With HSE06 hybrid DFT, we obtain for Zr substituting for Ti in Ti3Ir2Sn3 (P-62m) (1 in 9) a substitution energy of -0.2 eV.
With r2SCAN meta-GGA, we obtain for a neutral missing Co atom in hexagonal Co3Ti5 (P63/mcm) (32 atoms/cell) a mean outward shift of the defect site's first shell of neighbours of 0.000 Å and a largest shift of a host atom of 0.325 Å.
Calculations on double perovskite PtLa2MgO6 with DFT (PBEsol) yield a bulk modulus of 156 GPa.
Calculations on a Si dopant on an Al site (site 2 of 4) in monoclinic Al8NbHf3 (Cm) (site fraction 1/24) with WC yield a density of states within about 0.4 eV of the Fermi level of 0.451 states/eV per atom.
With DFT (PBEsol), we obtain for a neutral Sn-on-Ge antisite defect (next to 2 Ge, 1 Si and 1 Sn) in monoclinic Si5Ge4Sn (Cm) (30-atom supercell, referenced to the pure elements) a defect formation energy of 0.3 eV.
Calculations on triclinic GaAl3In2P3As3 (P1) with DFT (PBEsol) yield a volume of 23 Å³ per atom.
With r2SCAN+rVV10, we obtain for the (100) surface of LaYO2Te (I4mm) (4.0 Å film) a surface energy of 0.9 J/m².
With r2SCAN+D3(BJ), we obtain for a Sb dopant on a Te site (site 1 of 2) in monoclinic Cd6SSe3Te2 (Pm) (site fraction 1/8) (remark: doubtful: it includes the strain energy of another functional's geometry) a substitution energy of 1.7 eV.